[PBEsol (partly with r2SCAN force constants) + T-matrix and Boltzmann transport] aluminum nitride, substitutional indium impurity at the aluminum site (InAl), uncharged defects at 1E20/cm3, 300 K, relaxation-time approx. (remark: the same calculation in r2SCAN missed its lab check): cut-off frequency below which phonon modes account for 50% of the lattice heat conduction = 6.4 THz, phonon mean-free-path threshold below which 50% of heat conduction occurs = 58 nm
[RPBE] As_2O≡Ga• defect near the interface of Al2O3 on cation-ended In0.5Ga0.5As(001), 0.5 Å into the In0.5Ga0.5As from interface 2, the lower cation-terminated (001) face of In0.5Ga0.5As against Al2O3, total charge 0, reaction: among the atoms of Ga• + HF, a step that breaks In-As, In-F, Al-O and O-H and forms Ga-F, In-H and Al-F (remark: one path at one site in one model; not checked against measurements): reaction energy ΔEr with non-interacting reactants and non-interacting products = 1.00 eV
[optB88-vdW on rev-vdW-DF2 geometries] clean Mo(110), ordered monolayer of the carboxylic acid C3H6O2 (R-COOH → RCOO* + ½ H2, R = ethyl), surface density 3.58 molecules per nm², 1 in each cell (remark: not checked against measurements; noisy by about 0.05 eV): Φ_bare = 4.86 eV
[r2SCAN+rVV10] amorphous SiO2 with a surface OH density of 4.1 nm⁻², band of the bend of OH bonded to Si (the highest in wavenumber of 3 such; one mode per cell) at the reacting site before the step O-H* + SiMe3Cl → O-SiMe3* + HCl, cell covering 1.5 square nanometres (remark: one small patch, and a learned potential made the glass): portion of the band attributable to the stated motion = 76 %
[LAK on r2SCAN geometries] a-InGaZnO (In:Ga:Zn = 4:1:1), In atom (neighbours O at 2.11, 2.14, 2.16, 2.20, 2.22 and 2.40 Å; nearest metal In at 3.16 Å; 2.77 Å from the defect) at interstitial H (charge 0; as H on metal; nearest metals Zn at 1.7 Å, In at 2.7 Å, In at 2.7 Å, In at 2.8 Å and In at 3.0 Å) (remark: a learned potential made the glass; this form is never the stable one in HSE06): spin-up minus spin-down s-electron count in the atomic PAW sphere = -0.002 electrons, p spin population ρp inside the atom's PAW sphere = -0.002 electrons, d component of the site-projected spin magnetisation (PAW sphere) = 0.001 electrons
[ωB97M-V//ωB97X-D3(BJ)] gas-phase reaction IrF3Cl⁻ → IrF2Cl + F⁻ (remark: not checked against measurements): dissociation energy at 0 K = 4.51 eV
[LC-ωPBE-D3(BJ)/SMD//B3LYP-D4 with no outer waters] aqueous conversion of [ZrF(OH)4(H2O)]⁻ (distorted octahedral, singlet) to [ZrF(OH)4]⁻ (trigonal bipyramidal, singlet), water in the balanced reaction taken as liquid (remark: not checked against measurements): change in standard Gibbs free energy at 25 °C = 4.1 kJ/mol
[r2SCAN + spin-orbit coupling + Boltzmann transport with a constant mean free path] lutetium magnesium germanide (Lu2MgGe2) (P4/mbm), at the r2SCAN equilibrium geometry (remark: not checked against measurements): relative resistivity change in a transverse magnetic field (orbital effect, averaged over three axes, B times mean free path of 100 T nm) = 2.6 %, relative resistivity change in a transverse magnetic field (orbital effect, averaged over three axes, B times mean free path of 1000 T nm) = 70 %, ordinary (orbital) longitudinal magnetoresistance averaged over three axes at a field–mean-free-path product of 100 T nm = 0.85 %, ordinary (orbital) longitudinal magnetoresistance averaged over three axes at a field–mean-free-path product of 1000 T nm = 16 %
[DFT (r2SCAN)] In2O3 in the amorphous state, In atom (neighbours O at 2.09, 2.13, 2.21, 2.22 and 2.40 Å; H at 2.00 Å; nearest metal In at 3.35 Å; 2.0 Å from the defect) at interstitial H (charge -1; as H on metal; nearest metals In at 2.0 Å, In at 2.0 Å, In at 2.6 Å, In at 2.8 Å and In at 3.4 Å) (remark: not checked against measurements; a learned potential made the glass; usually not the lowest form at this charge; without the cell's charged background, about 0.2 eV higher per unit of positive charge; with the core hole its sign may differ): initial-state In 1s binding energy relative to the average for indium in the defect-free film = -0.12 eV, initial-state In 1s core-level binding energy shift relative to the same atom in the defect-free structure = -0.11 eV
[transition-state theory on optB88-vdW//r2SCAN+rVV10] bare W(110), reaction [C5H4N]* + HfI4 → I* + [C5H4N]HfI3* at a full inhibitor layer of pyridine (bound by pyridine → C5H4N* + ½ H2; 4.7 per nm²), 1.48 nm² cell, gas at 10 Pa (remark: not checked against measurements; from a constrained structure, not a true saddle; with estimated vibrations): log10[k(250 °C)/s⁻¹] for the adsorbed precursor state reacting = -4.9
[PBEsol ΔSCF on r2SCAN+rVV10 geometries] bare Co(0001), C atom (in C4H10Al; bonded to 2 H, C and Al; C-C 1.53 Å, C-Al 2.03 Å) of reacted AlEt3 (split into C4H10Al (on Co) and C2H5 (on Co)), coverage 1.19 per nm² (remark: its lab check passed, but had no case like this; other products may be lower): C 1s core-electron binding energy (CEBE) from EF on a scale anchored to one measured line = 283.33 eV
[PBE0-D3(BJ)//ωB97X-D3(BJ)] gaseous AuI, name: gold monoiodide (remark: not checked against measurements; probably a little low, as the bonds to iodine come out too short): EA_v = 1.94 eV, anion vertical electron detachment energy (VEDE) = 2.18 eV
[LAK on r2SCAN geometries] a-InGaZnO (In:Ga:Zn = 5:1:3), O atom (bonded to 1 Ga and 2 Zn; 1.67 Å from the defect) at interstitial H (charge -1; as a hydroxyl; nearest metals Ga at 2.4 Å, Ga at 2.5 Å, In at 2.6 Å, Zn at 3.0 Å and In at 3.1 Å) (remark: such values missed their lab check; a learned potential made the glass; it may ionize in a larger cell; metals trap two of the electrons, and in HSE06 such forms are almost never as stable as charge +1; includes a lasting rearrangement of the glass): ¹⁷O quadrupolar coupling constant C_Q = -2.79 MHz
[r2SCAN+rVV10//rev-vdW-DF2] atomic Br adsorbed on Mo/N-terminated β-Mo2N(001) (remark: the same calculation in rev-vdW-DF2 missed its lab check): ΔE_ads (negative for stable adsorption) = -4.15 eV, reaction energy of formation from gaseous HBr and gaseous H2 = -2.46 eV
[ωB97M-V//ωB97X-D3(BJ)] gas-phase ion-pair formation e⁻ + SbMe2(NCO) → SbMe(NCO)⁺ + CH3⁻ + e⁻ (remark: not checked against measurements): 0 K thermochemical threshold energy = 10.24 eV
[r2SCAN+rVV10] initially bare Cu(110), after adsorbing 8.4 H per nm², 0.72 nm² cell: mean QTAIM (Bader) atomic charge of added H bonded to 3 Cu = -0.30 e, mean bonded H-Cu interatomic distance, added H attached to 3 Cu = 1.728 Å